At the hybrid DFT (HSE06) level, the MnFe2B (110) surface (#82) (11.8 Å thick) shows a DOS within ~0.2 eV of E_F of 0.230 states/eV per atom, an electron spin polarization in an energy window around E_F of 11.25 % and a highest spin moment of any atom of 3.961 μB.
According to DFT (r2SCAN), InAlAsSb (Pmn21) has an a-axis lattice constant of 4.340 Å, a unit cell dimension b of 7.450 Å and a lattice constant c of 7.130 Å.
According to DFT-PBEsol, a neutral Ta vacancy in TiTaNbCo9 (P4mm) (48-atom cell) has a mean outward relaxation of the nearest neighbours around the defect of -0.108 Å and a maximum atomic displacement in the host lattice of 0.118 Å.
According to DFT-PBEsol, the (11-20) surface of TiTa2NbMo4 (R-3m) (11.3 Å film) has a specific surface energy of 2.77 J/m².
At the HISS+SOC level, the AgSbSe (010) surface (#62) (4.3 Å thick) (remark: doubtful: it includes the strain energy of another functional's geometry) shows a specific surface energy of 0.33 J/m².
At the r2SCAN+D3(BJ) level, a freestanding sheet of NbMoSe2Te2 (#8) (1-layer-thick film) shows a DOS within ~0.2 eV of E_F of 0.641 states/eV per atom.
At the DFT-PBEsol level, the (10-11) surface of Pd2Ni2Zn3 (R-3m) (10.5 Å film) shows an E_vac − E_F of 4.29 eV.
According to PET-OMAD-S (machine-learned potential), neutral antisite zinc on the platinum sublattice (site 1 of 3) in Sr2Pt4Zn3Al (#115) (vs. pure elements, 40 atoms/cell) has a formation enthalpy of 1.14 eV.
At the hybrid DFT (HSE06) level, Pb3Sn2S3Se2 (#107) shows an a-axis lattice constant of 4.240 Å, a lattice constant c of 30.36 Å, a volumetric mass density of 6.773 g/cm³, an average nearest-neighbor distance of 2.815 Å and a smallest interatomic separation of 2.690 Å.
According to DFT (r2SCAN), a neutral B interstitial in Sc2Pd2Ag (P4/mbm) (30-atom cell, from the pure elements) has a formation enthalpy of 1.02 eV.
According to DD-r2SCANH, selenium on the tellurium site in Cs2TeOF4 (#63) (on 1 of 4 sublattice sites) has a computed largest spacing between adjacent energy levels near the Fermi level of 8.919 eV and a computed gap between the highest occupied and lowest unoccupied levels of 8.919 eV.
At the SCAN level, Sr3Ca15BiTe17 (Cm) (remark: doubtful: a missing or small moment may come from starting with too little spin, or none) shows a computed largest spacing between adjacent energy levels near the Fermi level of 1.576 eV and a computed gap between the highest occupied and lowest unoccupied levels of 0.000 eV.
According to PET-OMat-S (machine-learned potential), the (010) surface of PdNiTe (Pnma) (5.6 Å film) has a specific surface energy of 0.76 J/m².
At the DFT-PBEsol level, the Au3Ag6In2 (001) surface (#12) (10.1 Å thick) (remark: doubtful) shows a DOS within ~0.2 eV of E_F of 0.301 states/eV per atom.
According to B3LYP, Sb4Te3 (R-3m) (remark: doubtful) has a computed largest spacing between adjacent energy levels near the Fermi level of 0.600 eV and a computed gap between the highest occupied and lowest unoccupied levels of 0.600 eV.
At the hybrid DFT (HSE06) level, the (11-20) surface of YAgOSe (R-3m) (5.9 Å film) (remark: doubtful: the cells may differ in a second way, such as a distortion that only some of them made, so their differences needn't come from the stated change) shows an electron affinity (EA) of 3.04 eV.
At the DFT-PBEsol level, Cr8N (#136) shows a lowest zone-centre optic mode frequency (negative when imaginary) of 125.5 1/cm.
According to mTASK, Mg2RhAl3 (#194) has a computed band-gap energy of 0.00 eV.
At the DFT (r2SCAN) level, Ag substituting for Sn (6-fold site) in Sn3As2Se6 (P-3) (1 in 9) shows a substitution energy of 0.34 eV.
According to DFT-PBEsol, Ta5Cr (#12) has a DOS within ~0.2 eV of E_F of 1.207 states/eV per atom.
According to HISS, a freestanding sheet of VPt3S2Se6 has a VBM depth below vacuum of 6.30 eV.
At the DFT-PBEsol level, Ba4Au3 (#2) shows a DOS within ~0.4 eV of E_F of 0.675 states/eV per atom.
At the DFT-PBEsol level, ruthenium on the rhodium site (site 1 of 2) in Ti2CrRh2CoAl2 (#115) (on 1 of 8 sublattice sites) (remark: doubtful) shows a DOS within ~0.4 eV of E_F of 0.561 states/eV per atom, a net spin magnetisation per cell of 4.89 μB and a highest spin moment of any atom of 1.773 μB.
At the EAM (force field) level, Pd3Au3Cu2 (#71) (remark: without LO-TO splitting) shows a top zone-centre optical mode of 199 1/cm.